DFT results

NiPdPt2Sc4 in R-3m (at 4 GPa) was studied in r²SCAN, where its lattice constant a equals 4.567 Å, its lattice constant c equals 22.37 Å, its density equals 9.062 g/cm³, its mean distance to the nearest neighbour equals 2.754 Å, its shortest distance from Sc to its first shell of neighbours equals 2.744 Å and its longest distance from Sc to its first shell of neighbours equals 3.226 Å.
Within LDA, indium monobromide in Cmcm (-4.5% biaxial strain in the (010) plane) is found to have an energy relative to the unstrained cell of 19.37 meV/atom and a mean in-plane stress, positive in tension of -2.377 GPa.